DFT results

With r2SCAN meta-GGA, we obtain for an ultrathin sheet of InS (+3.2% uniaxial strain in its plane, at right angles to a shortest lattice vector, other dimensions held) a theoretical smallest direct gap of 1.986 eV.
Calculations on β-Cu2HgI4 in I-42m with r2SCAN+D3(BJ) yield a hole mass (harmonic mean over directions) of 0.542 m_e.
Calculations on Ti3Si3C5 in Cm with DFT (PBEsol) yield a density of 4.284 g/cm³, a mean distance to the nearest neighbour of 1.904 Å, a lattice constant a of 4.379 Å, a lattice constant b of 10.12 Å, a lattice constant c of 5.391 Å and a β of the conventional cell of 110.9 °.
With r2SCAN meta-GGA, we obtain for Mn2GaSi in Pmn21 (spins ferromagnetic) a net moment of 1.35 μB per atom.
With r2SCAN meta-GGA, we obtain for BaSrHf2O6 in P4/mmm (at 4.5 GPa) (remark: doubtful) a hole mass (harmonic mean over directions) of 1.230 m_e.
With r2SCAN meta-GGA, we obtain for Nb5C6 in P63/mcm a density of states within about 0.4 eV of the Fermi level of 0.319 states/eV per atom.
Calculations on KScAlTaO6 in P4mm with MACE-MPA-0 (machine-learned potential) yield a volume of 11.9 Å³ per atom.
With SCAN, we obtain for Fe2Pt3MnNi2 in Pmm2 (remark: not the ground state) a net moment of 1.66 μB per atom.
Calculations on Mn2Fe4HgGe in R-3m with SevenNet-l3i5 (machine-learned potential) (remark: not the ground state; doubtful: it relaxed to a cell whose proportions differ from the given one's by over 8%) yield a lowest optical phonon at the zone centre (negative if imaginary) of 76.29 cm⁻¹.
Calculations on Ba2TiSnO6 in Amm2 with GLLB-SC yield a mean electron mass of 0.44 electron masses.
As measured, MoP (P-6m2) has a density of 7.34 g/cm³. Calculations on MoP in P63/mmc with DFT (PBEsol) yield a density of 7.453 g/cm³, a mean distance to the nearest neighbour of 2.435 Å, a lattice constant a of 3.205 Å, a lattice constant c of 12.72 Å and a mean distance from the P site to its 6 nearest neighbours of 2.439 Å.
With DFT (PBEsol), we obtain for ordered PbS0.5Se0.5 in P4/nmm (started as Pmn21) (remark: doubtful: it includes the strain energy of another functional's geometry) an energy of formation of -0.57 eV per atom.